First-principles data

Crystal, Functional, Remark, Result
cubic KMgF3(100) covered by cubic Fe(100), r2SCAN+rVV10, this method failed a lab check: work of separation, work of separation 0.872 J/m²
rhombohedral InGaZnO4(11-20) covered by orthorhombic GeS(100), r2SCAN+rVV10, -, work of separation 0.690 J/m²; shortest distance across 1.92 Å; interface dipole 0.0859 eV
Ru(0001) on TaN-ended TaN(11−21) (ε-TaN structure), r2SCAN+rVV10, -, work of separation 3.82 J/m²; work of adhesion (at most twice the metal's surface energy) 3.82 J/m²; contact angle 79.8 degrees; spacing 2.02 Å
Fm-3m Au(111) on Fm-3m ThO2(111), r2SCAN+rVV10, this method failed a lab check: work of separation, work of separation 0.832 J/m²